Relaxed structures from a DFT study of the aqueous equilibrium [La(C2HO4)(H2O)7]²⁺ ⇌ [La(C2O4)(H2O)6]⁺ + H2O + H⁺; ligand, in any protonation state: oxalate

They can include metastable forms and fragments. Learned potentials proposed many of the starting structures.

A dissolved species (2 C, 17 H, 1 La and 12 O atoms, charge +2, singlet), relaxed in B3LYP-D4 in a continuum of water:
32
pbc="F F F"
La 0.13 -0.483 -0.451
O -0.254 1.893 0.706
C -0.39 2.608 1.682
O -0.693 3.883 1.566
C -0.231 2.133 3.167
O 0.055 0.924 3.349
O -0.41 3.028 4.013
O 2.077 -2.246 -0.758
O 0.047 -1.394 -2.948
O 1.806 -0.23 1.563
O -0.483 1.453 -2.189
O -1.166 -0.963 1.78
O -2.483 -0.354 -0.922
O -0.782 -2.982 -0.376
O 2.334 0.692 -1.392
H -0.749 4.251 2.478
H 1.771 -3.138 -0.988
H 2.756 -2.03 -1.417
H -0.761 -1.216 -3.454
H 0.22 -2.341 -3.067
H 2.152 -1.059 1.927
H 1.279 0.183 2.287
H -0.448 2.303 -1.721
H 0.133 1.546 -2.933
H -0.846 -0.284 2.42
H -2.124 -0.834 1.713
H -2.699 0.031 -1.786
H -2.956 -1.2 -0.893
H -1.11 -3.33 -1.221
H -1.503 -3.126 0.257
H 3.094 0.649 -0.791
H 2.23 1.634 -1.601

A dissolved species (2 C, 15 H, 1 La and 11 O atoms, charge +2, singlet), relaxed in B3LYP-D4 in a continuum of water:
29
pbc="F F F"
La 0.624 -0.195 -0.508
O -0.761 1.866 0.043
C -1.994 1.902 0.306
O -2.938 1.646 -0.462
C -2.326 2.234 1.786
O -1.568 1.952 2.697
O -3.502 2.811 1.948
O 1.759 0.535 -2.754
O 2.451 -1.82 0.448
O 0.626 0.239 2.113
O -1.488 -0.138 -2.082
O 2.626 1.425 0.043
O -1.196 -1.729 0.606
O 0.646 -2.361 -2.003
H -3.668 2.985 2.896
H 2.654 0.909 -2.752
H 1.733 -0.078 -3.506
H 2.883 -1.574 1.282
H 2.216 -2.757 0.547
H -0.115 0.837 2.353
H 0.534 -0.536 2.687
H -2.146 0.468 -1.666
H -1.959 -0.97 -2.245
H 2.849 1.514 0.983
H 3.473 1.3 -0.414
H -0.964 -2.173 1.437
H -1.604 -2.413 0.052
H 1.335 -3.012 -1.797
H -0.181 -2.868 -2.039

A dissolved species (2 C, 13 H, 1 La and 10 O atoms, charge +2, singlet), relaxed in B3LYP-D4 in a continuum of water:
26
pbc="F F F"
La -0.101 0.265 -0.048
O 2.119 -0.875 -0.578
C 2.51 -1.942 -0.032
O 3.56 -2.574 -0.206
C 1.512 -2.534 1.009
O 0.445 -1.992 1.255
O 1.887 -3.641 1.6
O -0.128 0.628 -2.663
O 1.524 2.277 -0.601
O -1.989 -0.146 1.739
O -1.874 -1.346 -1.114
O -1.822 2.228 -0.375
O 0.57 1.43 2.194
H -2.896 0.091 1.485
H 0.328 1.425 -2.976
H -2.106 -1.24 -2.05
H -0.109 1.5 2.884
H -2.632 2.242 0.16
H 2.179 2.113 -1.298
H -2.046 -1.059 2.064
H 1.105 3.12 -0.837
H -2.719 -1.443 -0.647
H -2.106 2.44 -1.279
H 1.009 2.295 2.169
H -0.99 0.633 -3.109
H 2.772 -3.892 1.252

A dissolved species (2 C, 11 H, 1 La and 9 O atoms, charge +2, singlet), relaxed in B3LYP-D4 in a continuum of water:
23
pbc="F F F"
La -0.515 -0.03 0.193
O -0.407 -1.108 -2.097
C 0.614 -1.699 -2.546
O 0.787 -2.239 -3.646
C 1.818 -1.744 -1.556
O 1.746 -1.254 -0.438
O 2.901 -2.333 -1.993
O 1.258 1.84 -0.157
O -2.215 -1.449 1.542
O 0.777 -0.505 2.403
O -1.466 1.84 1.775
O -1.979 1.563 -1.261
H 0.609 0.058 3.175
H -1.977 -1.702 2.449
H 1.073 2.708 0.236
H -1.804 1.601 -2.215
H -1.612 2.724 1.402
H 1.743 -0.578 2.342
H -1 1.989 2.613
H -3.138 -1.151 1.591
H 2.176 1.638 0.084
H -2.121 2.483 -0.986
H 2.734 -2.649 -2.909

A dissolved species (2 C, 17 H, 1 La and 12 O atoms, charge +2, singlet), relaxed in B3LYP-D4 in a continuum of water:
32
pbc="F F F"
La -0.02 0.733 0.138
O -0.084 -4.753 -1.085
C -0.43 -3.69 -0.383
O -0.531 -3.713 0.827
C -0.664 -2.402 -1.227
O -1.158 -1.428 -0.61
O -0.301 -2.456 -2.42
O 1.884 2.35 -0.721
O -0.13 -1.132 2.087
O 0.745 0.187 -2.387
O 2.125 -0.8 0.124
O -2.264 0.814 1.561
O -2.029 1.436 -1.456
O 1.158 1.688 2.321
O -0.717 3.273 0.467
H -0.021 -4.491 -2.029
H 2.617 1.924 -1.194
H 2.305 2.901 -0.043
H -0.312 -2.013 1.696
H 0.66 -1.25 2.635
H 0.388 0.814 -3.035
H 0.367 -0.685 -2.632
H 2.446 -1.099 0.989
H 2.909 -0.467 -0.341
H -3.073 0.898 1.033
H -2.368 -0.01 2.064
H -1.937 2.304 -1.879
H -2.188 0.813 -2.183
H 1.723 1.053 2.789
H 0.536 2.009 2.993
H -0.079 3.812 0.96
H -1.557 3.382 0.94

A dissolved species (2 C, 15 H, 1 La and 11 O atoms, charge +2, singlet), relaxed in B3LYP-D4 in a continuum of water:
29
pbc="F F F"
La -0.117 -0.394 0.164
O -0.952 4.194 0.014
C -0.586 3.012 -0.089
O -1.05 1.984 0.469
C 0.618 2.751 -1.044
O 1.069 1.633 -1.228
O 1.109 3.814 -1.637
O -1.221 0.007 -2.215
O -0.65 -0.173 2.75
O 1.979 0.652 1.403
O 1.139 -2.337 1.488
O -2.74 -0.672 0.43
O -0.947 -2.785 -0.657
O 1.729 -1.341 -1.474
H 0.588 4.593 -1.34
H -1.496 -0.794 -2.688
H -0.648 0.485 -2.836
H -1.395 0.412 2.963
H -0.842 -1.005 3.213
H 2.242 0.233 2.238
H 2.795 0.714 0.881
H 1.142 -3.206 1.058
H 2.064 -2.163 1.722
H -3.014 -1.263 1.149
H -3.18 0.172 0.62
H -0.406 -3.177 -1.361
H -1.856 -2.799 -0.997
H 2.224 -0.647 -1.938
H 2.404 -1.9 -1.058

A dissolved species (2 C, 13 H, 1 La and 10 O atoms, charge +2, singlet), relaxed in B3LYP-D4 in a continuum of water:
26
pbc="F F F"
La 0.452 0.011 -0.171
O -1.626 -1.306 -0.861
C -2.671 -1.406 -0.163
O -3.714 -2.033 -0.398
C -2.626 -0.625 1.185
O -1.651 0.032 1.516
O -3.696 -0.719 1.936
O -0.806 2.277 -0.562
O 2.459 1.527 -0.952
O 0.75 -1.902 1.589
O 0.177 0.301 -2.756
O 1.193 1.36 1.955
O 2.116 -1.754 -1.154
H 3.306 1.392 -0.496
H 2.741 -1.483 -1.844
H 1.648 -2.142 1.869
H -0.519 2.851 -1.289
H 0.569 1.36 2.698
H 0.964 0.405 -3.314
H 2.625 -2.317 -0.549
H 2.31 2.486 -0.929
H -0.374 -0.36 -3.205
H -0.941 2.865 0.198
H 1.424 2.292 1.815
H -4.345 -1.295 1.474
H 0.237 -1.818 2.409

A dissolved species (2 C, 11 H, 1 La and 9 O atoms, charge +2, singlet), relaxed in B3LYP-D4 in a continuum of water:
23
pbc="F F F"
La 0.175 0.261 -0.194
O 1.173 -1.564 1.264
C 0.548 -2.594 1.64
O 0.941 -3.537 2.339
C -0.927 -2.668 1.143
O -1.411 -1.792 0.442
O -1.608 -3.72 1.522
O 0.366 2.676 -1.226
O -1.972 0.347 -1.661
O 1.378 -0.28 -2.43
O 2.276 1.332 0.897
O -1.157 1.647 1.544
H -2.742 -0.174 -1.384
H -0.291 3.339 -0.959
H -0.726 2.415 1.953
H 0.936 -0.063 -3.266
H 2.959 0.745 1.258
H -2.055 1.942 1.322
H 2.305 -0.014 -2.549
H -1.021 -4.285 2.072
H 0.425 2.749 -2.192
H 2.752 2.037 0.43
H -2.324 1.199 -1.963

A dissolved species (2 C, 15 H, 1 La and 11 O atoms, charge +2, singlet), relaxed in B3LYP-D4 in a continuum of water:
29
pbc="F F F"
La -0.119 -0.399 0.165
O -0.929 4.192 0.03
C -0.569 3.01 -0.076
O -1.028 1.984 0.491
C 0.62 2.743 -1.048
O 1.063 1.622 -1.236
O 1.107 3.803 -1.649
O -1.242 0.021 -2.199
O -0.651 -0.19 2.752
O 1.971 0.668 1.401
O 1.142 -2.335 1.492
O -2.742 -0.677 0.427
O -0.944 -2.793 -0.651
O 1.727 -1.351 -1.471
H 0.594 4.585 -1.346
H -1.578 -0.763 -2.66
H -0.662 0.466 -2.838
H -1.392 0.4 2.965
H -0.852 -1.024 3.205
H 2.33 0.198 2.17
H 2.74 0.899 0.858
H 1.153 -3.205 1.062
H 2.064 -2.159 1.737
H -3.017 -1.272 1.143
H -3.185 0.165 0.62
H -0.385 -3.191 -1.336
H -1.843 -2.809 -1.017
H 2.235 -0.665 -1.932
H 2.391 -1.924 -1.057

A dissolved species with 12 outer waters (2 C, 39 H, 1 La and 23 O atoms, charge +2, singlet), relaxed in B3LYP-D4 in a continuum of water:
65
pbc="F F F"
La -0.552 0.149 -0.127
O -1.048 4.787 -0.013
C -0.736 3.594 -0.199
O -1.21 2.572 0.348
C 0.377 3.313 -1.243
O 0.729 2.176 -1.499
O 0.905 4.366 -1.825
O -1.713 0.77 -2.439
O -1.412 0.459 2.395
O 1.691 0.798 1.103
O 0.12 -2.08 1.274
O -3.235 0.268 -0.078
O -1.569 -2.127 -1.21
O 1.254 -0.786 -1.776
H 0.471 5.17 -1.467
H -2.642 0.548 -2.268
H -1.388 0.113 -3.101
H -2.219 1.029 2.385
H -1.705 -0.411 2.744
H 1.467 1.276 1.94
H 2.379 1.337 0.63
H 0.167 -2.872 0.692
H 1.032 -1.989 1.634
H -3.554 -0.621 0.192
H -3.519 0.884 0.633
H -1.863 -1.985 -2.123
H -2.376 -2.334 -0.678
H 1.953 -0.161 -2.084
H 1.763 -1.559 -1.426
O 3.621 2.125 -0.249
H 3.665 1.61 -1.092
H 4.491 2.015 0.163
O 2.768 -1.595 1.726
H 3.326 -1.61 2.517
H 2.518 -0.649 1.564
O 3.488 0.612 -2.529
H 3.559 1.026 -3.402
H 4.015 -0.228 -2.574
O 0.236 -4.081 -0.66
H -0.153 -4.958 -0.526
H -0.475 -3.513 -1.043
O 4.691 -1.822 -2.401
H 4.756 -2.305 -3.24
H 4.006 -2.301 -1.88
O 0.693 1.901 3.376
H -0.113 1.359 3.193
H 1.059 1.55 4.202
O -0.48 -1.189 -3.886
H -0.074 -0.969 -4.738
H 0.247 -1.13 -3.221
O 2.728 -2.867 -0.741
H 2.833 -2.517 0.173
H 1.956 -3.471 -0.711
O -3.605 -2.386 0.589
H -3.167 -2.447 1.474
H -4.369 -2.98 0.61
O -3.278 4.666 1.689
H -2.475 4.773 1.125
H -3.076 5.147 2.507
O -3.682 1.98 2.088
H -4.442 1.886 2.681
H -3.544 2.955 1.968
O -2.061 -2.198 2.831
H -1.189 -2.32 2.375
H -2.041 -2.752 3.625

A dissolved species with 12 outer waters (2 C, 39 H, 1 La and 23 O atoms, charge +2, singlet), relaxed in B3LYP-D4 in a continuum of water:
65
pbc="F F F"
La -0.003 0.438 0.598
O -1.438 4.965 0.716
C -0.916 3.858 0.539
O -1.235 2.744 1.052
C 0.295 3.801 -0.432
O 0.877 2.762 -0.679
O 0.645 4.951 -0.964
O -1.065 0.809 -1.777
O -0.621 0.325 3.211
O 1.837 1.754 1.943
O 1.547 -1.4 1.744
O -2.544 -0.376 0.819
O -0.301 -1.995 -0.511
O 2.161 0.127 -0.941
H 0.04 5.646 -0.626
H -1.517 0 -2.108
H -0.322 0.946 -2.409
H -1.091 1.137 3.526
H -1.238 -0.43 3.342
H 2.057 1.278 2.771
H 2.675 1.803 1.431
H 1.014 -2.206 1.905
H 1.824 -1.084 2.63
H -2.577 -0.917 1.644
H -3.105 0.421 0.996
H 0.549 -2.292 -0.915
H -0.953 -1.977 -1.252
H 1.935 0.496 -1.83
H 2.906 0.667 -0.592
O 2.94 -2.271 -6.286
H 3.854 -2.019 -6.081
H 2.994 -3.211 -6.519
O -1.708 2.745 3.81
H -1.662 2.923 2.846
H -2.653 2.773 4.026
O 1.177 0.817 -3.381
H 1.194 -0.083 -3.807
H 1.528 1.444 -4.03
O 4.069 1.71 0.284
H 4.89 1.314 0.617
H 4.339 2.535 -0.149
O 2.128 -2.466 -1.672
H 2.805 -3.081 -1.353
H 2.382 -1.566 -1.349
O -2.143 -1.635 -2.495
H -2.187 -2.051 -3.368
H -3.023 -1.764 -2.059
O 1.172 -1.747 -4.2
H 1.558 -2.125 -3.38
H 1.814 -1.957 -4.914
O -2.231 -1.887 3.087
H -2.886 -2.321 3.654
H -1.646 -2.595 2.717
O 1.891 0.016 4.115
H 2.112 -0.059 5.055
H 0.909 0.113 4.05
O -3.899 1.966 1.101
H -4.305 2.14 1.964
H -3.028 2.419 1.134
O -0.426 -3.409 1.781
H -0.511 -3.05 0.861
H -0.368 -4.372 1.698
O -4.296 -1.69 -0.878
H -3.706 -1.257 -0.214
H -4.514 -2.554 -0.497

A dissolved species with 12 outer waters (2 C, 41 H, 1 La and 24 O atoms, charge +2, singlet), relaxed in B3LYP-D4 in a continuum of water:
68
pbc="F F F"
La 0.238 -0.094 -0.101
O -1.024 -5.615 -1.09
C -0.429 -4.544 -0.603
O -0.027 -4.493 0.543
C -0.296 -3.368 -1.619
O 0.324 -2.357 -1.228
O -0.824 -3.569 -2.734
O 1.219 2.372 -0.564
O 0.611 -2.051 1.732
O 1.319 0.162 -2.615
O 2.826 -0.472 0.045
O -2.043 -1.246 0.597
O -1.613 0.505 -2.021
O 1.063 0.866 2.28
O -1.477 1.753 0.839
H -1.27 -5.423 -2.023
H 2.17 2.283 -0.812
H 1.212 2.922 0.251
H 0.431 -2.914 1.299
H -0.108 -1.928 2.398
H 1.172 1.093 -2.843
H 0.696 -0.336 -3.205
H 3.107 -0.661 0.963
H 3.312 0.335 -0.24
H -2.814 -0.683 0.391
H -2.032 -1.349 1.577
H -1.331 1.419 -2.282
H -1.414 -0.067 -2.8
H 1.753 0.287 2.668
H 0.3 0.875 2.903
H -1.235 2.667 0.626
H -2.37 1.603 0.448
O -0.646 -1.121 -3.991
H -0.835 -1.124 -4.958
H -0.729 -2.049 -3.667
O -0.601 2.992 -2.522
H 0.072 2.917 -1.804
H -1.158 3.747 -2.28
O -2.869 -3.019 5.113
H -2.441 -3.05 5.984
H -3.774 -2.724 5.299
O -3.707 0.79 -0.395
H -4.571 1.12 -0.68
H -3.148 0.683 -1.204
O 3.998 0.211 -3.296
H 4.076 0.592 -4.184
H 3.03 0.074 -3.159
O 1.261 3.538 1.978
H 1.349 2.572 2.184
H 2.134 3.923 2.15
O 3.859 1.814 -1.108
H 4.068 1.364 -1.965
H 4.641 2.329 -0.861
O -1.341 1.315 3.565
H -1.554 1.516 2.625
H -1.085 2.189 3.943
O -1.174 -1.136 -6.702
H -0.478 -0.715 -7.231
H -1.981 -0.649 -6.935
O -1.542 -1.444 3.289
H -1.504 -0.517 3.606
H -2.022 -1.97 3.971
O 2.914 -1.122 2.746
H 2.156 -1.713 2.52
H 3.428 -1.561 3.439
O -0.395 3.839 4.225
H -1.05 4.544 4.103
H 0.174 3.874 3.422

A dissolved species with 12 outer waters (2 C, 41 H, 1 La and 24 O atoms, charge +2, singlet), relaxed in B3LYP-D4 in a continuum of water:
68
pbc="F F F"
La -0.476 -0.234 -0.176
O -1.255 -5.807 -1.37
C -1.125 -4.663 -0.727
O -0.489 -4.568 0.304
C -1.853 -3.463 -1.409
O -1.763 -2.353 -0.848
O -2.456 -3.752 -2.467
O 1.407 1.338 -1.041
O -0.432 -2.202 1.745
O 0.107 -0.762 -2.729
O 1.686 -1.716 -0.276
O -2.553 -0.056 1.473
O -2.513 0.556 -1.841
O 0.691 0.699 2.043
O -1.187 2.369 0.074
H -1.805 -5.638 -2.168
H 2.205 0.833 -1.309
H 1.765 2.13 -0.581
H -0.454 -3.012 1.187
H 0.447 -2.239 2.179
H 0.373 0.049 -3.227
H -0.71 -1.055 -3.185
H 1.979 -2.036 0.607
H 2.468 -1.273 -0.672
H -3.25 0.541 1.115
H -2.973 -0.913 1.717
H -2.161 1.353 -2.295
H -2.636 -0.116 -2.552
H 1.608 0.453 2.316
H 0.1 0.5 2.812
H -0.705 2.879 0.764
H -2.14 2.444 0.276
O -3.976 1.781 0.087
H -4.911 2.022 0.007
H -3.722 1.325 -0.748
O -2.455 -1.376 -3.781
H -2.602 -2.282 -3.413
H -2.809 -1.374 -4.682
O 4.523 1.461 0.737
H 3.942 2.251 0.604
H 5.419 1.805 0.872
O 3.715 -0.16 -1.313
H 4.185 0.382 -0.634
H 4.323 -0.269 -2.058
O 0.596 1.543 -4.179
H 0.015 2.129 -3.639
H 1.491 1.891 -4.052
O 3.278 0.117 2.745
H 3.569 0.454 3.605
H 3.819 0.594 2.064
O -3.095 -2.577 2.401
H -3.354 -2.557 3.335
H -2.112 -2.557 2.405
O -1.2 2.904 -2.605
H -1.659 3.726 -2.833
H -1.084 2.914 -1.625
O 2.665 3.42 0.299
H 1.966 3.598 0.975
H 2.839 4.263 -0.146
O -1.271 0.304 3.88
H -1.488 1.126 4.346
H -1.868 0.283 3.094
O 0.536 3.381 1.954
H 0.351 3.808 2.803
H 0.642 2.411 2.138
O 2.268 -2.367 2.357
H 2.763 -1.546 2.593
H 2.799 -3.114 2.669
